DFT results

Si-H oxidation of SiH2F-H by CH3COOOH(aq), with 3 extra water molecules treated explicitly, 1 mol L⁻¹ etchant, oxidation via a multistep mechanism
functional: ωB97M-V/SMD//B3LYP-D4
remark: this method missed its lab check
reactant complex (RC) electronic energy relative to infinitely separated reactants: -27.9 kJ mol⁻¹
electronic energy of TS1 (Si–O bond formation and H transfer) relative to the separated reactants: -4.7 kJ mol⁻¹
adduct-intermediate electronic energy measured from the reactants at infinite separation: -10.4 kJ mol⁻¹
electronic energy of the second transition state relative to the separated reactants (H-O forms, Si-H breaks, O-O breaks and H transfer): 44.1 kJ/mol
electronic energy of the post-reaction complex with respect to the separated reactants: -486.1 kJ mol⁻¹

aqueous cleavage of the Si-H bond of Si(OSiH3)3-H (a cluster model of silicon's native oxide) by water (helped by H3PO4), with 3 extra explicit water molecules and 1 M etchant, via an associative route
functional: ωB97M-V/SMD//B3LYP-D4
remark: this method missed its lab check
reactant complex (RC) electronic energy relative to infinitely separated reactants: -27.5 kJ mol⁻¹
electronic energy of transition state 1 (silicon–oxygen bond formation) referenced to the infinitely separated reactants: 0.4 kJ mol⁻¹
adduct-intermediate electronic energy measured from the reactants at infinite separation: -3.0 kJ mol⁻¹
electronic energy of the second transition state relative to the separated reactants (Si-H breaks and 2 H transfers): 57.4 kJ/mol
electronic energy of the post-reaction complex with respect to the separated reactants: -95.7 kJ mol⁻¹

germanium–hydrogen bond cleavage by HF in aqueous media for germanium modeled as a Ge(GeH3)2(OH)–H cluster, 3 more waters included explicitly, 1 mol dm⁻³ etchant, proceeds directly with no adduct
functional: ωB97M-V/SMD//B3LYP-D4
remark: this method missed its lab check
reactant complex (RC) electronic energy relative to infinitely separated reactants: -36.5 kJ mol⁻¹
electronic energy of the transition state relative to the separated reactants (Ge-F forms, Ge-H breaks and H transfer): 76.8 kJ/mol
electronic energy of the post-reaction complex with respect to the separated reactants: -47.9 kJ mol⁻¹

the aqueous cleavage of the Si-N bond of SiF3-NHSiH3 (a cluster model of silicon nitride) by OH⁻ with N(CH3)4⁺, 3 further explicit waters, etchant at 1 mol/L, its parts already together, associative path
functional: ωB97M-V/SMD//B3LYP-D4
remark: this method missed its lab check
reactant complex (RC) electronic energy relative to infinitely separated reactants: -61.5 kJ mol⁻¹
electronic energy of TS1 (Si–O bond formation and H transfer) relative to the separated reactants: -40.8 kJ mol⁻¹
ΔEel (separated reactants → INT1 adduct): -156.9 kJ mol⁻¹
TS2 electronic energy (H transfer, vs. free reactants): -84.8 kJ mol⁻¹
electronic energy of the second reaction intermediate (adduct) measured from the reactants at infinite separation: -94.1 kJ mol⁻¹
electronic energy of the third saddle point (H transfer) relative to the separated-reactant limit: -93.8 kJ mol⁻¹